According to DFT-PBEsol, Cd3SeTe4Zn2 in P1 has a CBM effective mass of 0.06 m_e. At the DFT (r2SCAN) level, La7Pt28Al19Sn2 in P-1 (middle pair) shows a d_min(Sn–Sn) of 4.257 Å. According to r2SCAN+rVV10, a Zn atom occupying a Co lattice site (Zn_{Co}) in Heusler Co2FeSi (site fraction 1/16) has an electronic density of states near the Fermi level (within about 0.4 eV) of 0.410 states/eV per atom, a near-EF spin polarization of -33.36 %, a total spin moment ms of the cell of 46.63 μ_B and a maximum spin magnetic moment on a single atom of 3.146 μ_B. According to DFT (r2SCAN), a neutral Mn interstitial in MnAu14Ge in Amm2 (32-atom cell) has an electronic density of states near the Fermi level (within about 0.4 eV) of 0.314 states/eV per atom, a near-EF spin polarization of -5.18 %, a total spin moment ms of the cell of 12.83 μ_B and a maximum spin magnetic moment on a single atom of 4.297 μ_B. According to DFT-PBEsol, a K atom occupying a Ca lattice site (K_{Ca}) in CaCsP in P4/nmm (site fraction 1/8) has an energy of substitution of 2.72 eV. At the HISS level, the (001) facet of IrPTe in P213 (slab thickness = 6.0 Å) shows a calculated band-gap energy of 1.20 eV. At the PET-OMAD-S (machine-learned potential) level, the (110) facet of Al3Sc5 in P4/mmm (slab thickness = 4.4 Å) shows a surface energy σ of 1.23 J m⁻². According to hybrid DFT (HSE06), the (110) facet of AsAuKRb in Ama2 (slab thickness = 9.7 Å) has a calculated band-gap energy of 0.76 eV. At the HSE12 level, a free-standing 2D crystal of Mo2Nb2O11 in R-3m (2L) shows a calculated band-gap energy of 4.11 eV. According to DFT (LDA), Sn substituting for As (next to 3 As, 2 Mo and 1 V) in VMoAs4 in Cm (1 in 24) (remark: doubtful: it includes the strain energy of another functional's geometry) has an energy of substitution of 0.77 eV. At the DFT (r2SCAN) level, a Hf atom occupying a Zr lattice site (Hf_{Zr}) in NZnZr2 in R-3m (site fraction 1/14) shows an energy of substitution of 0.03 eV. According to SevenNet-0+D3(BJ) (machine-learned potential), a neutral O interstitial (O_{i}) in Ba3O9PbTi2 in Amm2 (30-atom cell, chemical potentials of the pure elements) has a formation enthalpy of 2.49 eV. According to LDA (VWN), the (110) facet of L21 GaPd2Sc (slab thickness = 20.0 Å) has a calculated band-gap energy of 0.00 eV. According to DFT-PBEsol, a neutral Zr vacancy (next to 4 In and 8 Zr) in HfZr6In in P4/mmm (32-atom cell) has an electronic density of states near the Fermi level (within about 0.4 eV) of 1.201 states/eV per atom. At the rev-vdW-DF2 level, HfSe2Te2Zr in C2/m shows a mean atomic volume of 27.3 Å³ per atom. At the vdW-DF2 level, a neutral Pd-site vacancy (V_{Pd}) (site 2 of 2) in GaPd3Pt12 in P4/mmm (32 atoms per supercell) shows an electronic density of states near the Fermi level (within about 0.4 eV) of 1.214 states/eV per atom. According to mBEEF, the (110) facet of Al3Fe2Ir in P4/mmm (slab thickness = 6.2 Å) has a work function of 4.91 eV. According to DFT-PBEsol, AlAs2GaNi10 in I4/mmm has an electronic density of states near the Fermi level (within about 0.4 eV) of 0.412 states/eV per atom, a shear modulus (VRH average) of 87.68 GPa, an E_VRH of 228.6 GPa, a max. Γ phonon freq. (computed cell) of 347.0 cm^-1, a mixing energy relative to Ni5GaAs and Ni5AlAs in the P4/mmm structure of 0.798 meV atom⁻¹ and a VRH Poisson's ratio of 0.304. According to vdW-DF3-opt1, a Bi atom occupying a Ta lattice site (Bi_{Ta}) in Pt2Se6Ta in P-3m1 (site fraction 1/4) (remark: doubtful: it includes the strain energy of another functional's geometry) has an energy of substitution of 1.52 eV. At the BLYP level, Co3Ir3Rh3TaV2 in P-1 shows a mean atomic volume of 13.9 Å³ per atom. At the DFT-PBEsol level, the (100) facet of ordered PtGe0.5Si0.5 in Pmc21 (slab thickness = 9.1 Å) shows a work function of 4.91 eV. According to HSE12s, Al2As2GaSb in Imm2 has a calculated band-gap energy of 1.62 eV. At the DFT (r2SCAN) level, the (11-20) facet of CoCu2Ni in P3m1 (slab thickness = 5.0 Å) shows an electronic density of states near the Fermi level (within about 0.2 eV) of 0.645 states/eV per atom, a near-EF spin polarization of -43.34 % and a maximum spin magnetic moment on a single atom of 2.082 μ_B. At the r2SCAN+D3(BJ) level, a sheet of Bi2In2Sb2Te9 in Cm (1 layer) shows a cleavage energy of 0.32 J m⁻².